Computed values

a fit to the RPA's screening (on r2SCAN's bands) gives GeAsH (space group P2<sub>1</sub>3, No. 198) an inverse range of the screening of 1.20 Å⁻¹.